Calculated properties

the transition state of the gas-phase ligand exchange ReF6 + AlH3 → ReHF5 + AlH2F, doublet path, step 2 of 2 by ωB97X-D3(BJ) => unsigned imaginary frequency νi 131 1/cm, net Hirshfeld charge on the first reactant moiety -0.24 e, spin density summed over the first reactant's atoms 1.01
transition state for the gas-phase protolysis reaction TiF4 + CH3SH → Ti(CH3S)F3 + HF, reaction path with spin multiplicity 1 by ωB97X-D3(BJ) => unsigned imaginary frequency νi 615 1/cm, net Hirshfeld charge on the first reactant moiety -0.18 e
transition state of the gas-phase ligand exchange TaH3Cp2 + Al(CH3)3 → TaH3(CH3)Cp + Al(CH3)2Cp, reaction path with spin multiplicity 1 by ωB97X-D3(BJ) => unsigned imaginary frequency νi 116 1/cm, length of the additional Ta-Al bond between the two reactants 2.73 Å, MBO of the extra Ta–Al bond between the two reactants 0.35, length of the additional H-Al bond between the two reactants 1.72 Å, MBO of the extra H–Al bond between the two reactants 0.40, net Hirshfeld charge on the first reactant moiety 0.12 e
transition state of the gas-phase ligand exchange PtH2(CH3)Cp + AlH3 → PtH3Cp + AlH2(CH3), spin multiplicity 1, reaction step 1/2 by ωB97X-D3(BJ) => unsigned imaginary frequency νi 405 1/cm, length of the additional Pt-Al bond between the two reactants 2.70 Å, MBO of the extra Pt–Al bond between the two reactants 0.30, net Hirshfeld charge on the first reactant moiety 0.24 e
saddle point for gas-phase formation of Ni(SiClF2)Cl from NiCl2 and SiF2 by insertion, reaction path with spin multiplicity 1 by ωB97X-D3(BJ) (remark: spin-contaminated) => unsigned imaginary frequency νi 268 1/cm, length of the additional Ni-F bond between the two reactants 2.10 Å, MBO of the extra Ni–F bond between the two reactants 0.25, net Hirshfeld charge on the first reactant moiety 0.01 e, absolute value of the total spin population summed over the first reactant's atoms 0.13
the transition state of the gas-phase ligand exchange WOF4 + BCl3 → WOClF3 + BCl2F, singlet path, step 1 of 2 by ωB97X-D3(BJ) => unsigned imaginary frequency νi 220 1/cm, net Hirshfeld charge on the first reactant moiety 0.06 e
the transition state of the gas-phase abstraction SiH2I2 + NH2 → SiHI2 + NH3, doublet path by ωB97X-D3(BJ) => unsigned imaginary frequency νi 799 1/cm, length of the additional Si-N bond between the two reactants 3.05 Å, MBO of the extra Si–N bond between the two reactants 0.13, net Hirshfeld charge on the first reactant moiety 0.01 e, spin density summed over the first reactant's atoms 0.28
the transition state of the gas-phase abstraction Ir(EtCp)(CO)2 + H → Ir(cyclo[C(CHCH3)CHCHCHCH])(CO)2 + H2, doublet path by ωB97X-D3(BJ) => unsigned imaginary frequency νi 1409 1/cm, net Hirshfeld charge on the first reactant moiety 0.02 e, spin density summed over the first reactant's atoms 0.54
transition state of the gas-phase protolysis Ru(Me-amd)2(CO)2 + CH3CH(CH3)OH → Ru(CH3CH(CH3)O)(Me-amd)(CO)2 + HMe-amd, singlet path; HMe-amd: N,N'-dimethylacetamidine, Me-amd: N,N'-dimethylacetamidinate by ωB97X-D3(BJ) => unsigned imaginary frequency νi 109 1/cm, net Hirshfeld charge on the first reactant moiety 0.06 e
the transition state of the gas-phase ligand exchange Rh(C2H4)2(acac) + GeH4 → RhH(C2H4)2 + GeH3OC(CH3)(CHC(CH3)(O)), singlet path, step 2 of 2; acac: acetylacetonate by ωB97X-D3(BJ) => unsigned imaginary frequency νi 143 1/cm, length of the additional Rh-Ge bond between the two reactants 2.64 Å, MBO of the extra Rh–Ge bond between the two reactants 0.46, net Hirshfeld charge on the first reactant moiety 0.01 e
transition state of the gas-phase abstraction Co(acac)2 + O → Co(CH3C(O)CHC(CH2)O)(acac) + OH, quartet path; acac: acetylacetonate by ωB97X-D3(BJ) => unsigned imaginary frequency νi 2185 1/cm, length of the additional Co-O bond between the two reactants 1.75 Å, MBO of the extra Co–O bond between the two reactants 1.11, net Hirshfeld charge on the first reactant moiety 0.26 e, spin density summed over the first reactant's atoms 2.32
first transition state in the aqueous cleavage of the Ti-N bond of Ti(OH)3-NHTi(OH)3 (a cluster model of the oxidised surface of a nitride of Ti) by H2O2 (keeping its O-O bond), 3 further explicit waters, etchant at 1 mol/L, a path on which the metal first binds the new group; at this point: Ti-O forms by B3LYP-D4/C-PCM => imag. freq. (abs. value) 79 1/cm
transition state of the gas-phase silylation Hf(N(CH3)2)3Cp + SiH4 → Hf(N(CH3)2)2(SiH3)Cp + HN(CH3)2, reaction path with spin multiplicity 1 by ωB97X-D3(BJ) => unsigned imaginary frequency νi 63 1/cm, net Hirshfeld charge on the first reactant moiety 0.46 e
transition state for the gas-phase protolysis reaction Ga(CH3)2(OH) + H2O → Ga(CH3)(OH)2 + CH4, reaction path with spin multiplicity 1 by ωB97X-D3(BJ) => unsigned imaginary frequency νi 1399 1/cm, length of the additional Ga-H bond between the two reactants 1.85 Å, MBO of the extra Ga–H bond between the two reactants 0.13, net Hirshfeld charge on the first reactant moiety 0.04 e
the transition state of the gas-phase oxidative addition Pt(CH3)2(CO) + H2O → PtH(CH3)2(OH)(CO), singlet path by ωB97X-D3(BJ) => unsigned imaginary frequency νi 790 1/cm, net Hirshfeld charge on the first reactant moiety 0.21 e
transition state for the gas-phase protolysis reaction SnCl3I + HI → SnCl2I2 + HCl, reaction path with spin multiplicity 1 by ωB97X-D3(BJ) => unsigned imaginary frequency νi 690 1/cm, length of the additional Cl-I bond between the two reactants 3.28 Å, MBO of the extra Cl–I bond between the two reactants 0.12, net Hirshfeld charge on the first reactant moiety -0.03 e
transition structure for PtH(CH3)3(CO)2 formation from Pt(CH3)2(CO)2 and CH4 by gas-phase oxidative addition, reaction path with spin multiplicity 1 by ωB97X-D3(BJ) => unsigned imaginary frequency νi 993 1/cm, net Hirshfeld charge on the first reactant moiety 0.03 e
the transition state of the gas-phase silylation MoH2(EtCp)2 + SiH4 → MoH2(EtCp)(SiH3) + EtCpH, singlet path; EtCpH: 1-ethylcyclopentadiene by ωB97X-D3(BJ) => unsigned imaginary frequency νi 697 1/cm, length of the additional Mo-H bond between the two reactants 1.72 Å, MBO of the extra Mo–H bond between the two reactants 0.51, length of the additional H-Si bond between the two reactants 2.04 Å, MBO of the extra H–Si bond between the two reactants 0.19, net Hirshfeld charge on the first reactant moiety 0.19 e
first-order saddle point of the gas-phase silylation reaction Mo(N(CH3)2)4 + Si2H6 -> Mo(N(CH3)2)3(SiH3) + SiH3N(CH3)2, via the spin-triplet route by ωB97X-V => unsigned imaginary frequency νi 302 1/cm, length of the additional Mo-Si bond between the two reactants 3.16 Å, MBO of the extra Mo–Si bond between the two reactants 0.17, net Hirshfeld charge on the first reactant moiety 0.26 e, spin density summed over the first reactant's atoms 1.93
the transition state of the gas-phase oxidative addition IrCl(CO)3 + HI → IrHClI(CO)3, singlet path by ωB97X-D3(BJ) => unsigned imaginary frequency νi 116 1/cm, net Hirshfeld charge on the first reactant moiety 0.10 e